compound	space group	functional	hyperbolic window width [eV]	mean imaginary part of the interband dielectric function from 800 to 2500 nm
Ga2PdHo	Cmcm	r2SCAN meta-GGA	0.00	28
Sn2Ag2La	P4/nmm	r2SCAN meta-GGA	0.00	27
HoAl	Pbcm	r2SCAN meta-GGA	0.00	42
Ga2CdPt2Li	P-3m1	r2SCAN meta-GGA	0.00	32
Ni4La3Ca3	Amm2	r2SCAN meta-GGA	0.00	40
BaAu2Al2	C2/c	r2SCAN meta-GGA	0.00	33
Cu8Zn2Ga	Immm	r2SCAN meta-GGA	0.00	26
Sn7Au5	C2/m	r2SCAN meta-GGA	0.00	87
CoHfBC	P4/nmm	r2SCAN meta-GGA	0.00	31
LaCa2N	P4/nmm	r²SCAN+rVV10	0.00	19
AlAu3Y4	Pmm2	r2SCAN meta-GGA	0.00	37
Pd4LaAs2	Cmmm	r2SCAN meta-GGA	0.00	27
Zr3Zn3Al2	Cmcm	r2SCAN meta-GGA	0.00	40
Ba2Ir3CuSb4	P-4m2	r2SCAN meta-GGA	0.00	30
Hf2CBi2	R-3m	r²SCAN+rVV10	0.35	18
BaNiRhSb2	I-4m2	r2SCAN meta-GGA	0.00	21
ZnNbTa2	P21/m	r2SCAN meta-GGA	0.00	55
Sr2Ag3Sn2	C2/m	r2SCAN meta-GGA	0.00	24
InZn3Pd2	P6/mmm	r2SCAN meta-GGA	0.00	21
Ga5Cu6Ca3	Immm	r2SCAN meta-GGA	0.00	49
Au2InGa2	P21/m	r2SCAN meta-GGA	0.00	59
MoNbTi	I4mm	r2SCAN meta-GGA	0.00	47
AlAuTb	Pnma	r2SCAN meta-GGA	0.00	33
Al3CuLa4	P4/mmm	r2SCAN meta-GGA	0.00	34